Calculated properties

Nb2W2Mo (space group I4/mmm), +3% biaxial strain in the (001) plane by GGA-PBE => atomic volume 17.5 Å3/atom
ordered Sc0.5Ga0.5N (space group P4/mmm) by GGA-PBE => atomic volume 10.8 Å3/atom